Computed values

1. BaZnGeSi2 [#119]: PET-MAD-S 1.6 (machine-learned potential) (remark: without LO-TO splitting) top zone-centre optical mode 324 cm⁻¹
2. LaZr2Ni [#123]: hybrid DFT (HSE06) ΔE_f 0.0 eV/atom
3. CdZn6S7 [#160]: DFT (r2SCAN) electron effective mass 0.20 m_e
4. RbNaSe [#129]: DFT (r2SCAN) V/N 31 Å³ per atom
5. LaAuZn2Si [#44], keeping the LaAuZn2Ge lattice: hybrid DFT (HSE06) calculated E_g 0.0 eV
6. Ba2SrCd2 [#164], keeping the Ba2SrIn2 lattice: hybrid DFT (HSE06) density of states N(E) averaged over approximately E_F ± 0.2 eV 1.000 states/eV per atom
7. CoBi2O6 [#162], uniaxial strain ε = +2.4% along [0001]: DFT (r2SCAN) lowest q = 0 optical phonon frequency ν_opt (minus sign if imaginary) 33.97 cm⁻¹
8. Ti2SnN [R-3m]: PET-OMAD-S (machine-learned potential) lowest q = 0 optical phonon frequency ν_opt (minus sign if imaginary) 85.14 cm⁻¹